Simulation summary

r2SCAN+U run on Ca2Mn(BO3)2 [No. 12] finished: elastic constant (C46) = 20.8 GPa
r²SCAN run on Ti6TaRh5 [No. 71] finished: width of hyperbolic range = 0.00 eV, mean interband ε2 from 800 to 2500 nm = 52
r²SCAN run on In2Rh3O8 [No. 12] finished: formation energy = -1.2 eV/atom
r2SCAN+U run on KNa2Ni2O4 [No. 14] finished: bulk over shear modulus = 2.17, longitudinal sound speed = 5.24 km/s, transverse sound speed = 2.80 km/s, mean sound speed = 3.13 km/s, Debye temperature = 388 K, minimum lattice thermal conductivity = 1.0 W/(m K)
r²SCAN run on Nb2Co2AlBi [No. 122] finished: elastic constant (C11) = 301 GPa, elastic constant (C12) = 93.1 GPa, elastic constant (C13) = 88.4 GPa, elastic constant (C33) = 292 GPa, elastic constant (C44) = 72.9 GPa, elastic constant (C66) = 74.9 GPa
r²SCAN run on Sr2Pd4AsP3 [No. 115] (remark: metallic, and in good metals electrons carry most of the heat) finished: bulk over shear modulus = 2.89, longitudinal sound speed = 4.75 km/s, transverse sound speed = 2.31 km/s, mean sound speed = 2.60 km/s, Debye temperature = 292 K, minimum lattice thermal conductivity = 0.74 W/(m K)
r²SCAN run on Nb2WCo9 [No. 123] finished: formation energy = 0.0 eV/atom
r²SCAN run on tetragonal CaTiO3 finished: hole mass (in the ab plane) = 3.2 m_e, hole mass (along c) = 1.3 m_e
r²SCAN run on Mg5Pt4Cu [No. 123] finished: electrons per atom (filled shells, Pt 5d) = 9.4, band centre from the Fermi level (filled shells, Pt 5d) = -3.38 eV, electrons per atom (filled shells, Cu 3d) = 9.9, band centre from the Fermi level (filled shells, Cu 3d) = -3.14 eV
r²SCAN run on LaYS2 [R3m] finished: reflectance (450 nm) = 23 %, reflectance (550 nm) = 34 %, reflectance (633 nm) = 58 %, reflectance (650 nm) = 62 %
r²SCAN run on α-PuSi2 finished: elastic constant (C11) = 151 GPa, elastic constant (C12) = 59.6 GPa, elastic constant (C13) = 67.9 GPa, elastic constant (C33) = 187 GPa, elastic constant (C44) = 63.1 GPa, elastic constant (C66) = 82.0 GPa
r²SCAN run on Zr6Rh5Au [No. 71] finished: permittivity at 633 nm (ε1) = -6.0, permittivity at 633 nm (ε2) = 9.4